Calculated properties

formula, space group, case, method, result
Ruddlesden-Popper Ba2ZrO4, "I4/mmm, no. 139", "neutral zirconium vacancy, 35-atom cell, from the pure elements", DFT-PBE, formation energy 15.28 eV
PbPTe3, "R-3, no. 148", -, r²SCAN+rVV10, formation energy -0.12 eV per atom
NaPF6, "R-3, no. 148", "neutral sodium vacancy, 32-atom cell", rVV10, computed width of the largest electronic gap close to EF 7.041 eV; computed energy gap between occupied and unoccupied states 0.000 eV
BaPbSSe, "R3m, no. 160", "neutral selenium vacancy, 28-atom cell", PW91, computed width of the largest electronic gap close to EF 1.078 eV; computed energy gap between occupied and unoccupied states 1.078 eV